Calculations on CdSeO<sub>4</sub> in Cmcm, no. 63 with r²SCAN yield a V/N of 14.3 Å^3/atom.
Calculations on CuCo5 in Cmmm (+2.25% biaxial strain in the (100) plane) with PBEsol yield a V/N of 10.7 Å^3/atom.
With TM, we obtain for Co5PtCu in I4mm a magnetic moment per atom of 1.26 μ_B/atom.
Calculations on V<sub>3</sub>S<sub>2</sub>Te<sub>4</sub> in P3m1, no. 156 with GAM yield a density of states N(E) averaged over approximately E<sub>F</sub> ± 0.2 eV of 0.545 states/eV per atom, a spin polarization near the Fermi level of -10.59 % and a largest single-site spin moment (m<sub>max</sub>) of 1.490 Bohr magnetons.
With r²SCAN, we obtain for Zn<sub>2</sub>LuYP<sub>2</sub>O<sub>2</sub> in P2/m, no. 10 a median ħω of optical transitions of 5.093 eV.
Calculations on Sn3PtS6Se2 in P3m1 with vdW-DF-C09 (remark: doubtful: it includes the strain energy of another functional's geometry) yield a ΔE<sub>f</sub> of -0.52 eV/atom.
With PBEsol, we obtain for GaInPu<sub>2</sub> in P4/mmm, no. 123 a unit-cell parameter a of 4.281 Å, a cell parameter along the c axis of 4.766 Å, a theoretical density of 12.79 g/cm3 and a mean NN distance of 3.027 Å.
Calculations on PdSe in R-3m, no. 166 (lattice parameters set to PtSe values) with r²SCAN+rVV10 yield a bulk modulus of 57 GPa.
With MACE-MPA-0 (machine-learned potential), we obtain for Y<sub>2</sub>HoO<sub>4</sub>I in P4/mmm, no. 123 an elastic tensor component C<sub>11</sub> of 186.7 GPa, an elastic tensor component C<sub>12</sub> of 60.51 GPa, an elastic tensor component C<sub>13</sub> of 25.71 GPa, an elastic tensor component C<sub>33</sub> of 88.17 GPa and an elastic tensor component C<sub>44</sub> of -3.08 GPa.
With r²SCAN, we obtain for UPtSb in P63/mmc (remark: doubtful: this method may have relaxed the cell to another structure than the given one) a V/N of 20.9 Å^3/atom.
With r²SCAN, we obtain for CBr<sub>4</sub> in I-42m, no. 121 (at 2 GPa) a calculated energy band gap of 2.70 eV.
With rev-vdW-DF2, we obtain for Mo3ReS2Se4Te2 in P3m1 a density of states N(E) averaged over approximately E<sub>F</sub> ± 0.4 eV of 0.246 states/eV per atom.
Calculations on SnO in Pmn21 (-1.5% biaxial strain in the (100) plane) with HSE06+D3(BJ) yield a calculated lowest direct band-gap energy E<sub>dir</sub> of 2.438 eV and a direction-averaged hole mass m<sub>h</sub> (harmonic mean) of 0.700 mₑ. In the lab, unstrained SnO (P4/nmm) shows a smallest direct gap of 2.27 eV.
Calculations on VNbF<sub>6</sub> in I4/mmm, no. 139 (+2% biaxial strain parallel to (110)) with PBEsol yield a strain perpendicular to the (110) plane of -0.270 %.
With MS-PBEl, we obtain for rock-salt HgO in Fm-3m, no. 225 (starting from the halite prototype) a ΔE<sub>f</sub> of -0.01 eV/atom. As measured, HgO (montroydite, Pnma) has a formation enthalpy of -21.71 kcal/mol, or -0.4707 eV/atom (red form).
With optB86b-vdW, we obtain for Y2PbSi in Amm2 a density of states N(E) averaged over approximately E<sub>F</sub> ± 0.2 eV of 0.533 states/eV per atom and an average Fermi velocity of 4.464 10⁵ m/s.
With BEEF-vdW, we obtain for IrHf<sub>2</sub>Ge<sub>2</sub> in P4/mbm, no. 127 a V/N of 17.4 Å^3/atom.
Calculations on SnTi<sub>2</sub>PbO<sub>6</sub> in Amm2, no. 38 (-1% uniaxial deformation along [100]) with DD-r²SCANH yield a calculated lowest direct band-gap energy E<sub>dir</sub> of 2.926 eV.
Calculations on Sr2CoZnO2S2 in P3m1 with HSE06 yield a ΔE<sub>f</sub> of -1.96 eV/atom.
With PBEsol+DMFT, we obtain for FeCo2Pt4Ni in P2/m (+0.5% biaxial strain in the (100) plane) a largest long-lived d-shell local moment in the paramagnetic state of 2.650 Bohr magnetons and a maximum short-time (τ = 0) d-shell moment of 2.870 Bohr magnetons.
With LDA, we obtain for Sc<sub>2</sub>S<sub>2</sub>Se in R-3m, no. 166 a V/N of 21.0 Å^3/atom.
With PBEsol, we obtain for Ba3Hf2S7 in I4/mmm a CBM effective mass of 0.23 mₑ.
With SevenNet-l3i5 (machine-learned potential), we obtain for MoCrO<sub>6</sub> in P4/mmm, no. 123 a V/N of 13.6 Å^3/atom.
With HLE16, we obtain for GaIrTiBe in F-43m, no. 216 a direction-averaged hole mass m<sub>h</sub> (harmonic mean) of 0.673 mₑ.